Crystal	Space group	Method	N(E_F) [per eV per atom]
cubic niobium technetium carbide Nb₁₅TcC₁₆	Im-3m, cubic	r²SCAN	0.32
trigonal lithium gallium carbide Li₁₁Ga₄C₂₄	P-3m1, trigonal	r²SCAN+rVV10	0.16
monoclinic ordered ZrGe₀.₁₂₅Si₀.₈₇₅	P2₁/m, monoclinic	r²SCAN	0.20
orthorhombic palladium iridium telluride Pd₂IrTe₃	Pnma, orthorhombic	r²SCAN	0.675
tetragonal GeTeTi	P4/nmm, tetragonal	r²SCAN	0.301
monoclinic C₅HfNbTaTi₂	Cm, monoclinic	r²SCAN	0.27
orthorhombic B₅C₂₅Cs₄	Amm2, orthorhombic	r²SCAN	0.13
CsCl-type RuSi	Pm-3m, cubic	r²SCAN	0.117
monoclinic sodium calcium cobalt nitride Na₅Ca₇Co₄N₁₂	C2, monoclinic	r²SCAN	0.168
CsPd2AlGe	P4/nmm	r²SCAN+rVV10	0.57
hexagonal Al₂B₄C₄Ta₃Ti₅	P6₃/mmc, hexagonal	r²SCAN	0.21
orthorhombic silver copper oxide AgCu₆O₈	Pmn2₁, orthorhombic	r²SCAN	0.204
rhombohedral C₁₆Ga₅SnTa₂₂Tl	R3m, rhombohedral	r²SCAN	0.324
cubic zirconium tungsten nitride Zr₇WN₈	Fm-3m, cubic	r²SCAN	0.37
KAg23Ni7AuF48	P-1	r²SCAN+U	0.249
rhombohedral As₄Ge₃Nb₆Ni₁₆	R-3m, rhombohedral	r²SCAN	0.82